Simulation summary

formula; system; functional; remark; Si-29 contact hyperfine constant [MHz]; axial component b of the ²⁹Si hyperfine tensor (A∥ = a + 2b) [MHz]
4H-CSi; S–O complex (S_C–O_C), 4H polytype, charge +1, spin 1/2, on the hexagonal site of C and the hexagonal site of C, about C1 symmetry, nucleus: Si with 1 O at 1.77 Å and 3 C at 1.84 to 1.88 Å, 3.22 Å from the atom with the most spin; DD-PBE0 on HSE06 geometries; "probably depends on the cell's size; sensitive to the k-mesh; rough, as it's sensitive to the k-mesh; the isotropic part lacks core polarization"; -54.5; -1.29